Compound, Space group, Functional, Formation energy [eV per atom]
CaRb6Br8, R-3, r²SCAN+rVV10, -2.04
Ba2Ir4Sn3Sb, P-4m2, DFT (r2SCAN), -0.51